Calculations on a silicon dangling bond back-bonded to three oxygen atoms near the interface of SiO₂ with Si₀.₇₅Ge₀.₂₅(110) coherently strained to Si (4.3 Å into the amorphous SiO2 from interface 2, total charge 0, reaction: Si• + H2O → Si-OH + H) with RPBE (remark: one path at one site in one model; an end point may not be fully relaxed; r2SCAN's zero-point terms may not suit the hybrids; not checked against measurements) yield an E_TS − E(DB⁰) − E(H₂O, gas) of 0.62 eV.
Calculations on a Si dangling bond (three O back bonds) near the SiO₂/Si(001) interface (model 3) (3.6 Å into the amorphous SiO2 from interface 2, total charge 0, reaction: Si• + H2O → Si-OH + H) with r²SCAN+rVV10 (remark: one path at one site in one model; the bonds that change differ from those named; not checked against measurements) yield an E_TS − E(DB⁰) − E(H₂O, gas) of -0.22 eV.